Computed values

| Crystal | Space group | Case | Theory | Remark | Substitutional energy [eV] |
|---|---|---|---|---|---|
| PtNb2Te6 | C2/m | Mo substituting for Nb, 1 in 10 | rVV10 | - | 1.04 |
| GaAl3As4 | I-42m | Hg replacing Al (Hg_Al) (site 1 of 2), 1 in 12 | LAK | doubtful: it includes the strain energy of another functional's geometry | 2.66 |
| 4H-Ge | P63/mmc | Cl substituting for Ge (site 2 of 2), 1 in 72 | r2SCAN+rVV10 | doubtful | 1.73 |
| Ti2ZnN | P63/mmc | P substituting for N, 1 in 8 | SOGGA | doubtful: it includes the strain energy of another functional's geometry | 3.70 |
| Hf2PbC | P63/mmc | Si substituting for C, 1 in 8 | PBEsol | - | 2.40 |
| MnAl | Pm-3m | Co substituting for Al, 1 in 16 | r2SCAN+rVV10 | - | -0.11 |
| Hf2Ge | I4/mcm | Ga replacing Ge (Ga_Ge), 1 in 8 | HSE06 | - | 0.69 |
| SrTiVO5 | C2/c | Ba replacing Sr (Ba_Sr), 1 in 4 | r2SCAN+D3(BJ)-ATM | doubtful: it includes the strain energy of another functional's geometry | 0.19 |